Calculated properties

With transition-state theory on ωB97M-V//r²SCAN+rVV10, we obtain for the reaction C5H9O2* + H2O → tBuCOOH + OH* at a full inhibitor layer of pivalic acid (bound by tBuCOOH + NH2* → C5H9O2* + NH3; 3.4 per nm²) on a-Si3N4 with 4.3 NH2/nm² and 4.3 NH/nm² (1.16 nm² cell, gas at 10 Pa) (remark: r2SCAN+rVV10 missed its lab check on layers' densities and losses; a higher saddle may lie on the way; its edge-sharing tetrahedra may be unusually reactive; one patch of a glass that a learned potential made; the slab has a lower form) a Arrhenius activation energy of the reaction from the adsorbed state (250 °C) of 1.01 eV, a log10 of the rate constant of the reaction from the adsorbed state in s⁻¹ (250 °C) of 1.5, a log10 of the reverse rate constant in s⁻¹ (250 °C) of -3.1 and a log10 of the reaction probability per collision (250 °C) of -11.7.

Calculations on the reaction Si-H* + MoCp2H2 → Si-MoH2(C5H5)* + CpH (MoCp2H2 = bis(cyclopentadienyl)dihydridomolybdenum) on silicon (100) surface, 2×1 dimer reconstruction, with one hydrogen atom on each dimer atom (1.18 nm² cell, gas at 10 Pa) with transition-state theory on HSE06-D3(BJ)//r²SCAN+rVV10 (remark: r2SCAN+rVV10 missed its lab check on sticking probabilities; a higher saddle may lie on the way; a lower path may exist; with estimated vibrations) yield a Arrhenius activation energy of the reaction from the adsorbed state (250 °C) of 1.43 eV, a log10 of the rate constant of the reaction from the adsorbed state in s⁻¹ (250 °C) of -1.0, a log10 of the reverse rate constant in s⁻¹ (250 °C) of 9.1 and a log10 of the reaction probability per collision (250 °C) of -12.9.

Calculations on the reaction O-H* + HfI4 → O-HfI3* + HI on methyl-terminated amorphous SiO2 with residual OH (2.8 Si-CH3 and 1.4 OH per nm²), a model of SiOCH (1.45 nm² cell, gas at 10 Pa) with transition-state theory on optB88-vdW//r²SCAN+rVV10 (remark: r2SCAN+rVV10 missed its lab check on sticking probabilities; one patch of a glass that a learned potential made; the slab may have a lower form) yield a Arrhenius activation energy of the reaction from the adsorbed state (250 °C) of 0.32 eV, a log10 of the rate constant of the reaction from the adsorbed state in s⁻¹ (250 °C) of 9.5, a log10 of the reverse rate constant in s⁻¹ (250 °C) of 7.1 and a log10 of the reaction probability per collision (250 °C) of -0.1.

Calculations on the reaction AlMe2(OiPr) → AlC4H10O* + CH3* (AlMe2(OiPr) = isopropoxodimethylaluminium) at a full inhibitor layer of (dimethylamino)trimethylsilane (bound by SiMe3(NMe2) → SiC5H14N* + ½ H2; 2.0 per nm²), less one molecule per cell, on W(110) (clean surface) (1.48 nm² cell, gas at 10 Pa) with transition-state theory on rev-vdW-DF2//r²SCAN+rVV10 (remark: not checked against measurements; from a constrained structure, not a true saddle; with estimated vibrations) yield a Arrhenius activation energy of the reaction from the adsorbed state (250 °C) of 0.14 eV, a log10 of the rate constant of the reaction from the adsorbed state in s⁻¹ (250 °C) of 11.7, a log10 of the reverse rate constant in s⁻¹ (250 °C) of 11.0 and a log10 of the forward rate per site in s⁻¹, ignoring the reverse reaction (250 °C) of 4.3.

Calculations on the reaction O-H* + Hf(NO3)4 → O-Hf(NO3)3* + HNO3 on OH-terminated a-MoO3 (4.1 OH/nm²) as a model for molybdenum native oxide (1.46 nm² cell, gas at 10 Pa) with transition-state theory on HSE06-D3(BJ)//r²SCAN+rVV10 (remark: r2SCAN+rVV10 missed its lab check on sticking probabilities; one patch of a glass that a learned potential made) yield a Arrhenius activation energy of the reaction from the adsorbed state (250 °C) of 0.43 eV, a log10 of the rate constant of the reaction from the adsorbed state in s⁻¹ (250 °C) of 10.0 and a log10 of the reaction probability per collision (250 °C) of -2.7.

Calculations on the reaction [CH3O3S]* + HfCp(NMe2)3 → NMe2* + [CH3O3S]Hf(C5H5)(NMe2)2* (HfCp(NMe2)3 = (cyclopentadienyl)tris(dimethylamido)hafnium) at a full inhibitor layer of methanesulfonic acid (bound by MeSO3H + OH* → CH3SO3* + H2O; 4.2 per nm²) on amorphous HfO2 with 6.7 OH per 100 Å² of surface (1.19 nm² cell, gas at 10 Pa) with transition-state theory on ωB97M-V//r²SCAN+rVV10 (remark: not checked against measurements; from a constrained structure, not a true saddle; one patch of a glass that a learned potential made; with estimated vibrations) yield a Arrhenius activation energy of the reaction from the adsorbed state (250 °C) of 1.97 eV, a log10 of the rate constant of the reaction from the adsorbed state in s⁻¹ (250 °C) of -10.9 and a log10 of the forward rate per site in s⁻¹, ignoring the reverse reaction (250 °C) of -18.4.

With transition-state theory on optB88-vdW//r²SCAN+rVV10, we obtain for the reaction Ru(EtCp)(dmpd) → C14H19Ru* + H* (by C-H scission; Ru(EtCp)(dmpd) = (2,4-dimethylpentadienyl)(ethylcyclopentadienyl)ruthenium) at a full inhibitor layer of butanal (bound by butanal → C4H7O* + ½ H2; 3.8 per nm²) on Ru(0001) (clean surface) (1.57 nm² cell, gas at 10 Pa) (remark: not checked against measurements; with estimated vibrations) a Arrhenius activation energy of the reaction from the adsorbed state (250 °C) of 1.18 eV, a log10 of the rate constant of the reaction from the adsorbed state in s⁻¹ (250 °C) of 2.6, a log10 of the reverse rate constant in s⁻¹ (250 °C) of 11.8 and a log10 of the reaction probability per collision (250 °C) of -9.2.

With transition-state theory on HSE06-D3(BJ)//r²SCAN+rVV10, we obtain for the reaction O-H* + MoOCl4 → O-MoOCl3* + HCl on amorphous WO3 with 4.1 OH/nm² (model of the native oxide on W) (1.46 nm² cell, gas at 10 Pa) (remark: r2SCAN+rVV10 missed its lab check on sticking probabilities; a lower path may exist; one patch of a glass that a learned potential made; the saddle may be that of another motion) a Arrhenius activation energy of the reaction from the adsorbed state (250 °C) of 0.73 eV, a log10 of the rate constant of the reaction from the adsorbed state in s⁻¹ (250 °C) of 6.1, a log10 of the reverse rate constant in s⁻¹ (250 °C) of 8.6 and a log10 of the reaction probability per collision (250 °C) of -1.2.